## rhombohedral Bi2Se3 (R-3m), Zr on Bi's site
DFT-HSE06 results
distance from the Zr atom to its nearest neighbour, Se (charge +1): 2.68 Å
displacement of the Zr atom from the lattice site (charge +1): 0.18 Å

## additional Cl atom in a-Mo2C, in one cell, at the highest saddle of the easiest endless path, with nearby atoms Mo 2.22, Mo 2.29, Mo 2.29, Mo 2.48, Mo 2.62 Å away, without zero-point energy
DFT-r2SCAN results
remark: not checked against measurements; an unconverged hop may be higher; for H in metallic glasses such barriers are mostly above the measured ones; a learned potential made the glass
activation energy of permeation (per atom, from Cl2 gas): 4.91 eV

## ZnInGaO4 (indium gallium zinc oxide) (R3m), interstitial aluminum, ordered model, q = +3, n_def = 1×10²⁰ cm⁻³, without phonon-carrier scattering
r²SCAN + T-matrix and Boltzmann transport results
remark: this method missed its lab check on dopants that give free carriers; the defect's scattering is probably a little low; the real, disordered material conducts heat much less well
lattice thermal conductivity at 300 K (perpendicular to c): 16.4 W/(m K)
lattice thermal conductivity at 300 K (along c): 11.9 W/(m K)

## MoSi2 (I4/mmm), Pd on Si's site
DFT-r2SCAN results
remark: not checked against measurements; may not be converged with the cell's size
solution energy (against bulk Pd and bulk Si): 2.31 eV

## O diffusion along the coincidence interface of Ir(111) with N-terminated TiN(111), matched at 16:13 surface cells, rotated by 13.9°, TiN strained by 0.8% and 0.8%
DFT-r2SCAN results
remark: this method missed its lab check; an idealized interface; metastable, as the host can rebuild around the defect; some host atoms leave their sites in the lowest form
segregation energy from its most stable site in bulk Ir (negative if bound): -2.55 eV

## Sb-doped In2O3 (Ia-3, 4.8×10²⁰ cm⁻³, 1.56% of In sites substituted), ordered neutral dopants, site CN = 6 (O neighbors), undoped-host lattice (r2SCAN), w/o SOC
LAK on r²SCAN geometries results
remark: the same calculation in HSE06 missed its lab check
rise of the absorption edge (undoped host with as many electrons in rigid bands): 1.184 eV
optical effective mass (undoped host with as many electrons in rigid bands): 0.392 m_e
unscreened plasma energy (undoped host with as many electrons in rigid bands): 1.83 eV

## Ga_Si substitutional defect near the amorphous SiO2–amorphous InGaZnO4 interface, model 2, 0.6 Å into the amorphous SiO2 from interface 1, at a site bonded to 4 O, Fermi level at the VBM of amorphous InGaZnO4, against α-Ga and Si
HISS results
remark: one site in one model; a hybrid's energy for a metal is a doubtful reference; not checked against measurements
formation energy (charge 0): 5.34 eV
formation energy (charge -1): 6.71 eV

## Cu (copper) (Fm-3m), randomly distributed substitutional Ir on Cu sites, concentration of 12.0 per 100 host sites
DFT-PBEsol results
density of states at the Fermi level: 0.42 states/(eV atom)

## protolysis reaction Co(CH2CHCH2)(CO)3(g) + (CH3)3CNH2(g) → Co((CH3)3CNH)(CO)3(g) + CH3CHCH2(g)
ωB97X-D3(BJ) results
activation entropy at 298 K and 1 bar (from separated reactants, triplet path): -145.1 J/(mol K)
zero-point contribution to the activation enthalpy (from separated reactants, triplet path): -20.8 kJ/mol

## SiCl2 adsorbed on Si-terminated tetragonal WSi2(112) precovered with 4.8 N per nm², 1.24 nm² cell
RPBE//rev-vdW-DF2 results
remark: the same calculation in rev-vdW-DF2 missed its lab check on clean surfaces; the surface itself rearranges; the layer has a lower arrangement that the search missed
adsorption energy (negative if bound): -1.38 eV
change in adsorption energy from the clean surface (positive if weaker): 0.10 eV

## amorphous InZnO_x (In/Zn = 1/2), In atom (bonded to 6 O; 3.98 Å from the defect) at an O vacancy (charge +2; the missing O was bonded to 2 In and 1 Zn; nearest metals In at 2.1 Å, Zn at 2.2 Å, In at 2.3 Å, Zn at 2.6 Å and Zn at 3.2 Å)
DFT-r2SCAN results
remark: such values missed their lab check, which had only other elements; a learned potential made the glass
quadrupole coupling C_Q of ¹¹⁵In: -155 MHz
field-gradient asymmetry η: 0.47

## a-InGaZnO (In:Ga:Zn = 2:1:3), O atom (bonded to 1 In, 1 Ga and 1 Zn; 3.04 Å from the defect) at an O vacancy (charge +2; the missing O was bonded to 2 Ga and 2 Zn; nearest metals Ga at 2.1 Å, Zn at 2.2 Å, Zn at 2.4 Å, Ga at 2.4 Å and Zn at 3.2 Å)
LAK on r²SCAN geometries results
remark: such values missed their lab check; a learned potential made the glass
quadrupole coupling C_Q of ¹⁷O: 5.10 MHz

## a bilayer of GaSe-type GaInS2 (S-Ga-In-S from the bottom) on SnS2 in AbC BaaB stacking, sites lettered from the bottom, anions in capitals, strained to a common lattice
optB86b-vdW results
remark: not checked against measurements
valence band maximum relative to the vacuum above: -6.673 eV
conduction band minimum relative to the vacuum above: -5.828 eV

## gas-phase reaction Hf(CH3O)2Cl2 + CH3OH → Hf(CH3O)3Cl + HCl
CCSD(T)//ωB97X-D3(BJ) results
remark: the same calculation in ωB97M-V missed its lab check on transition metals' reaction enthalpies
reaction enthalpy at 298 K: 20.5 kJ/mol

## reaction Hf(NH2)Cp2Cl2* → Hf(NH2)Cp2Cl* + Cl* on Hf/N-terminated HfN(100)
r²SCAN+rVV10//rev-vdW-DF2 results
remark: this method puts whole depositions too far uphill; an adsorbate's ring lies on the surface, and has nearly left its metal
reaction energy (each species adsorbed separately): -0.72 eV

## [Ti(C2H3O2)2(OH)3]⁻(aq), distorted octahedral, singlet, ligand bound by 3 carboxyl O; ligand, in any protonation state: acetate
ωB97M-V/SMD//B3LYP-D4 with no outer waters results
HOMO energy: -10.182 eV
LUMO energy (may be a diffuse state): 0.639 eV
continuum solvation energy: -270.2 kJ/mol
dipole moment (about the center of mass): 8.65 D